Simulation summary

r2SCAN run on cubic Y4Rh7Ge6 (space group Im-3m, No. 229) finished: ħω_p (intraband, unscreened) = 2.83 eV, energy of the lowest plasmon mode = 16.55 eV, opaque-surface solar absorptance α_sol = 47 %, T_vis of a 10 nm film = 20 %, average interband contribution to Im(ε) in the 800–2500 nm range = 25
r2SCAN run on orthorhombic ScHf2P3 (space group Pnma, No. 62) finished: nearest-neighbour Hf–P distance = 2.61 Å, nearest-neighbour Sc–P distance = 2.62 Å
r2SCAN run on hexagonal Tb5Si3B (space group P63/mcm, No. 193) finished: formation energy = -0.61 eV/atom
r2SCAN run on ZrNiCd (space group Cmcm) finished: lightness (L*) = 81, CIE 1976 a* coordinate = 0.00, b* (CIELAB color) = 5, chroma (C*ab) = 5
r2SCAN run on hexagonal Pd2HfGa (space group P63/mmc, No. 194) finished: ωp = 4.74 eV, r.m.s. Fermi speed = 5.10 ×10⁵ m/s, electrical resistivity times electron MFP = 12.5 ×10⁻¹⁶ Ω m², lowest Drude plasma frequency = 3.48 eV, largest principal value of ωp = 5.26 eV, best-axis ρλ = 10.6 ×10⁻¹⁶ Ω m²
r²SCAN+rVV10 run on AcBr2F (space group R3m) finished: mean atoms-in-molecules (AIM) charge on Ac = 2.29 e, mean atoms-in-molecules (AIM) charge on Br = -0.72 e, mean atoms-in-molecules (AIM) charge on F = -0.85 e
r2SCAN run on tetragonal CoZn4 (space group I4/m, No. 87) finished: interband contribution to ε2 at 3 eV = 20, interband contribution to ε2 at 5 eV = 7.3
GW (G0W0@r²SCAN) run on orthorhombic-I zirconia (space group Pbca, No. 61) finished: calculated Eg = 5.52 eV [observed: ZrO2 (phase not stated): band gap = 5.83 eV]
r²SCAN+U run on Cd(VO)2(PO4)2 (space group Fdd2) finished: formation energy = -2.40 eV/atom
r2SCAN run on cubic copper disulfide (space group Pa-3, No. 205) finished: interband contribution to ε2 at 0.5 eV = 17, interband contribution to ε2 at 0.75 eV = 12, interband contribution to ε2 at 1 eV = 8.3, interband contribution to ε2 at 1.25 eV = 4.5, interband contribution to ε2 at 1.5 eV = 3.3, interband contribution to ε2 at 2 eV = 0.82
r²SCAN+rVV10 run on rhombohedral TiTeS (space group R-3m, No. 166) (remark: metallic, and in good metals electrons carry most of the heat) finished: K/μ = 1.66, longitudinal wave speed cL = 3.48 km/s, speed of sound (transverse waves) = 2.01 km/s, average speed of sound = 2.23 km/s, Debye temperature (ΘD) = 231 K, minimum phonon thermal conductivity = 0.51 W/mK
r2SCAN run on monoclinic HfAg5 (space group C2/m, No. 12) finished: calculated energy gap including spin-orbit interaction = 0.00 eV